First-principles data

formula  space group  case  method  remark  result
ScSb3Se3Te3  Cm  -  DFT-LDA  -  theoretical smallest direct gap 0.573 eV
WHfSe4  P3m1  -  r2SCAN+rVV10  -  density 8.136 g/cm³; mean distance to the nearest neighbour 2.603 Å; lattice constant a 3.568 Å; lattice constant c 12.55 Å; mean distance from the Hf site to its 6 nearest neighbours 2.631 Å
Y2CoAl8  P4/mmm  at 10 GPa  GGA-PBE  -  density of states within about 0.4 eV of the Fermi level 0.299 states/eV per atom
CsVO2  P4/mmm  -  GGA-PBEsol  not the ground state  net magnetic moment 0.65 μB/atom